Formula & System & Method & Remark & Hf 4f7/2 binding energy (referenced to the vacuum level, calibrated to one measured line) [eV] \\
\hline
HfO2 (amorphous, 6.7 surface F per nm²) & surface Hf atom (bonded to 5 F and O; 1.8 Å below the surface's top heavy atom) & PBEsol ΔSCF on r2SCAN+rVV10 geometries & its lab check passed, but had no case like this; one small patch, and a learned potential made the glass; the surface is metastable, as it has a lower form; its calibration, in a metal, may not carry over; less sure for a transition metal in a compound & 23.01 \\